Simulation summary

| Crystal | Theory | Remark | Energy of the nonet relative to the singlet [kJ/mol] |
|---|---|---|---|
| gaseous [FeCl2]2 | r2SCAN-D4//PBE0-D3(BJ) | a ground state's spin is unsure | 14.1 |
| gaseous [FeBr2]2 | r2SCAN-D4//PBE0-D3(BJ) | a ground state's spin is unsure | 17.6 |
| gaseous [FeI2]2 | ωB97M-V//PBE0-D3(BJ) | spin-contaminated; a ground state's spin is unsure | 10 |